DFT results

At the DD-RSH-CAM level, a B_Ge center in α-Ge shows a nearest-neighbor B-Ge distance (charge state -1) of 2.16 Å and an off-centre displacement of the B atom at charge -1 of 0.04 Å.